Calculated properties

r2SCAN meta-GGA gives a film of crystalline V$_{3}$Cu on a-HfO$_{2}$, interfacial oxygen 4.5 nm⁻² (remark: a learned potential made the glass) an electrode work function (WF) after interface cleavage of 4.729 eV and a work of separation with slabs frozen at the interface geometry of 3.099 J/m^2. r2SCAN meta-GGA gives a film of RhSc on a-HfO$_{2}$ (remark: a learned potential made the glass) an electrode work function (WF) after interface cleavage of 3.169 eV and a work of separation with slabs frozen at the interface geometry of 3.598 J/m^2. r2SCAN meta-GGA gives a film of Rh$_{3}$W on a-HfO$_{2}$ (remark: a learned potential made the glass) an electrode work function (WF) after interface cleavage of 4.516 eV and a work of separation with slabs frozen at the interface geometry of 1.842 J/m^2. r2SCAN meta-GGA predicts that a film of crystalline TaZrN$_{2}$ on a-Al$_{2}$O$_{3}$ (remark: a learned potential made the glass) has an electrode work function (WF) after interface cleavage of 4.289 eV and a work of separation with slabs frozen at the interface geometry of 0.977 J/m^2. r2SCAN meta-GGA gives a film of Nb$_{3}$Zn on a-ZrO$_{2}$ (remark: a learned potential made the glass) an electrode work function (WF) after interface cleavage of 3.893 eV and a work of separation with slabs frozen at the interface geometry of 2.270 J/m^2. r2SCAN meta-GGA predicts that a film of MoSb on a-HfO$_{2}$ (remark: a learned potential made the glass) has an electrode work function (WF) after interface cleavage of 4.492 eV and a work of separation with slabs frozen at the interface geometry of 0.266 J/m^2. r2SCAN meta-GGA predicts that a film of Pb$_{3}$Tc on a-Al$_{2}$O$_{3}$ (remark: a learned potential made the glass) has an electrode work function (WF) after interface cleavage of 3.890 eV and a work of separation with slabs frozen at the interface geometry of 0.260 J/m^2. r2SCAN meta-GGA gives a film of largely disordered Ru$_{3}$Ba on a-HfO$_{2}$, interfacial oxygen 4.5 nm⁻² (remark: a learned potential made the glass) an electrode work function (WF) after interface cleavage of 2.706 eV. r2SCAN meta-GGA predicts that a film of Sn$_{3}$Ta on a-ZrO$_{2}$ (remark: a learned potential made the glass) has an electrode work function (WF) after interface cleavage of 4.229 eV and a work of separation with slabs frozen at the interface geometry of 0.713 J/m^2. r2SCAN meta-GGA gives a film of crystalline PdRu on a-HfO$_{2}$, interfacial oxygen 2 nm⁻² (remark: a learned potential made the glass) an electrode work function (WF) after interface cleavage of 5.446 eV and a work of separation with slabs frozen at the interface geometry of 1.479 J/m^2. r2SCAN meta-GGA gives crystalline W3HfC4 on amorphous Al2O3 with 2 O/nm² between them (remark: a learned potential made the glass) an electrode work function (WF) after interface cleavage of 5.385 eV and a work of separation with slabs frozen at the interface geometry of 2.695 J/m^2. r2SCAN meta-GGA predicts that a film of crystalline TiV on a-Al$_{2}$O$_{3}$ (remark: a learned potential made the glass) has an electrode work function (WF) after interface cleavage of 4.203 eV and a work of separation with slabs frozen at the interface geometry of 4.057 J/m^2. r2SCAN meta-GGA predicts that a film of Pt$_{3}$Mn on a-Al$_{2}$O$_{3}$ (remark: a learned potential made the glass) has an electrode work function (WF) after interface cleavage of 5.089 eV and a work of separation with slabs frozen at the interface geometry of 1.359 J/m^2. r2SCAN meta-GGA predicts that a film of crystalline AgIr on a-HfSiO$_{4}$, interfacial oxygen 2 nm⁻² (remark: a learned potential made the glass) has an electrode work function (WF) after interface cleavage of 4.927 eV and a work of separation with slabs frozen at the interface geometry of 1.128 J/m^2. r2SCAN meta-GGA gives a film of Ca$_{3}$Fe on a-HfO$_{2}$ (remark: a learned potential made the glass) an electrode work function (WF) after interface cleavage of 2.806 eV. r2SCAN meta-GGA predicts that a film of largely disordered MoTl on a-HfSiO$_{4}$, interfacial oxygen 2 nm⁻² (remark: a learned potential made the glass) has an electrode work function (WF) after interface cleavage of 3.965 eV and a work of separation with slabs frozen at the interface geometry of 0.997 J/m^2. r2SCAN meta-GGA predicts that a film of Nb$_{3}$W on a-Al$_{2}$O$_{3}$ (remark: a learned potential made the glass) has an electrode work function (WF) after interface cleavage of 3.745 eV and a work of separation with slabs frozen at the interface geometry of 3.009 J/m^2. r2SCAN meta-GGA gives a film of crystalline Ag on a-ZrO$_{2}$, interfacial oxygen 7 nm⁻² (remark: a learned potential made the glass) an electrode work function (WF) after interface cleavage of 5.505 eV and a work of separation with slabs frozen at the interface geometry of 2.926 J/m^2. r2SCAN meta-GGA predicts that crystalline Ta3ScN4 on amorphous HfSiO4 (remark: a learned potential made the glass) has an electrode work function (WF) after interface cleavage of 4.684 eV and a work of separation with slabs frozen at the interface geometry of 0.619 J/m^2. r2SCAN meta-GGA gives a film of crystalline Re$_{3}$Zr on a-ZrO$_{2}$, interfacial oxygen 4.5 nm⁻² (remark: a learned potential made the glass) an electrode work function (WF) after interface cleavage of 4.816 eV and a work of separation with slabs frozen at the interface geometry of 4.039 J/m^2. r2SCAN meta-GGA predicts that a film of crystalline Mo$_{3}$NbN$_{4}$ on a-Al$_{2}$O$_{3}$, interfacial oxygen 2 nm⁻² (remark: a learned potential made the glass) has an electrode work function (WF) after interface cleavage of 4.811 eV and a work of separation with slabs frozen at the interface geometry of 2.888 J/m^2. r2SCAN meta-GGA gives largely disordered Hf3Rh on amorphous ZrO2 with 7 O/nm² between them (remark: a learned potential made the glass) an electrode work function (WF) after interface cleavage of 4.091 eV. r2SCAN meta-GGA gives a film of Sr$_{3}$Sb on a-HfO$_{2}$ (remark: a learned potential made the glass) an electrode work function (WF) after interface cleavage of 2.695 eV. r2SCAN meta-GGA predicts that a film of Ni$_{3}$Mn on a-HfSiO$_{4}$ (remark: a learned potential made the glass) has an electrode work function (WF) after interface cleavage of 4.342 eV and a work of separation with slabs frozen at the interface geometry of 1.154 J/m^2.